Calculated properties

MoS₂ in #187 by HSE06 -> computed least direct gap 2.14 eV, computed band gap with spin-orbit coupling 1.76 eV
CeCaNa₂Se₄ in #10 by HSE06 -> computed least direct gap 2.02 eV, computed band gap with spin-orbit coupling 1.61 eV, computed least direct gap with spin-orbit coupling 1.86 eV
RbKAgP in P21/m by HSE06 -> computed least direct gap 1.86 eV, computed band gap with spin-orbit coupling 1.84 eV
BiCaSbO₆ in #163 by HSE06 -> computed least direct gap 3.42 eV, computed band gap with spin-orbit coupling 3.30 eV, computed least direct gap with spin-orbit coupling 3.45 eV
monoclinic BaCO₃ by HSE06 -> computed least direct gap 6.41 eV, computed band gap with spin-orbit coupling 6.28 eV
Rb2KRhF6 in Fm-3m by HSE06 -> computed least direct gap 4.72 eV, computed band gap with spin-orbit coupling 4.61 eV, computed least direct gap with spin-orbit coupling 4.61 eV
KRb₂SbF₆ in #146 by r²SCAN -> computed least direct gap 5.06 eV, computed band gap with spin-orbit coupling 4.98 eV
VAgRb₂Br₆ in #12 by HSE06 -> computed least direct gap 2.08 eV
Na3LiRu2O6 in C2/m by r²SCAN -> computed least direct gap 0.69 eV
WO2(TeO3) in Cc by HSE06 -> computed least direct gap 3.70 eV, computed band gap with spin-orbit coupling 3.57 eV, computed least direct gap with spin-orbit coupling 3.66 eV
LiUBr5 in C2/c by HSE06 -> computed least direct gap 3.08 eV
IrFeLaO₆ in #149 by HSE06 -> computed least direct gap 1.54 eV
Ga₂SrSiO₆ in #15 by r²SCAN -> computed least direct gap 3.83 eV
SnBiSe₂I in #11 by r2SCAN+rVV10 -> computed least direct gap 1.57 eV, computed band gap with spin-orbit coupling 1.02 eV
Ni₂SrBaO₆ in #187 by r2SCAN+U -> computed least direct gap 1.99 eV
Si19Te8 in R3c by HSE06 -> computed least direct gap 1.44 eV, computed band gap with spin-orbit coupling 1.31 eV, computed least direct gap with spin-orbit coupling 1.31 eV